Computed values

PET-OMat-S (machine-learned potential) gives MnPtNi6 (space group P4/mmm) (1 + 1 superlattice) a bulk modulus B_0 of 183 GPa. In the lab, GaAs (F-43m) shows a bulk modulus of 75.5 GPa (300 K, adiabatic). GFN1-xTB (tight binding) gives wurtzite GaAs (space group P6_3mc) a bulk modulus B_0 of 54 GPa. PET-OMat-S (machine-learned potential) gives ordered RuCoCuAl0.5Ga0.5 (space group P4mm) (1/1 superlattice) a bulk modulus B_0 of 173 GPa. MEAM (force field) gives Mn3Co (space group Pmmn) a bulk modulus B_0 of 155 GPa. PET-OMAD-S+D3(BJ) (machine-learned potential) predicts that ordered MgSn0.5Si0.5N2 (space group Pm) (2/2 superlattice) has a bulk modulus B_0 of 151 GPa. GGA-PBEsol predicts that RbCsKCu3P2 (space group R3m) (1/1 superlattice) has a bulk modulus B_0 of 26 GPa. LDA gives CdTiGa2 (space group P4/mmm) a bulk modulus B_0 of 114 GPa. PET-MAD-S 1.6 (machine-learned potential) predicts that LiSeAsS (space group Pm) has a bulk modulus B_0 of 29 GPa. PET-OMat-S (machine-learned potential) predicts that VCoSi (space group P6_3/mmc) has a bulk modulus B_0 of 200 GPa. GGA-PBEsol predicts that ordered PbSe0.5S0.5 (space group P4/mmm) (3/3 superlattice) (remark: doubtful: the k-mesh, or the interpolation on it, may be too coarse) has a bulk modulus B_0 of 57 GPa. GGA-PBEsol predicts that SrAlBi2 (space group P4/mmm) has a bulk modulus B_0 of 45 GPa. Measurements on AlP (F-43m) find a bulk modulus of 95 GPa. GFN1-xTB (tight binding) predicts that NiAs-type AlP (space group P6_3/mmc) has a bulk modulus B_0 of 85 GPa. GGA-PBEsol predicts that ordered AlSb0.5As0.5 (space group P-6m2) (1/1 superlattice) has a bulk modulus B_0 of 77 GPa. MACE-MPA-0 (machine-learned potential) gives La2AlFeO6 (space group R-3m) (2/2 superlattice) a bulk modulus B_0 of 173 GPa. MACE-MPA-0 (machine-learned potential) predicts that AlInSe2 (space group P4/mmm) (1 + 1 superlattice) has a bulk modulus B_0 of 45 GPa. EAM (force field) gives Ti2AgAu (space group Pmm2) (1/1 superlattice) a bulk modulus B_0 of 122 GPa.